DFT results

Formula  Space group  System  Functional  Result  experimental value
Ge₃Si  P3m1, No. 156  -  PET-MAD-S 1.6 (machine-learned potential)  lowest zone-centre optic mode frequency (negative when imaginary) 72.69 cm^-1  -
NaCl-type NaI  -  +0.8% biaxial strain in the (110) plane  DFT (PBEsol)  lowest zone-centre optic mode frequency (negative when imaginary) 110.8 cm^-1; relative permittivity ε_r (electronic contribution, averaged over directions) 3.467; zero-frequency electronic refractive index (directional average) 1.862  unstrained NaI (Fm-3m): refractive index = 1.73 (long-wavelength limit, n infinity); unstrained NaI (NaCl structure, Fm-3m): electronic permittivity = 2.91 (square of refractive index)